| compound | space group | functional | strontium mean force constant ⟨F⟩ calculated with r2SCAN [N/m] |
|---|---|---|---|
| rhombohedral TaSr₃LiO₆ | R3̄c | r2SCAN, harmonic | 130 |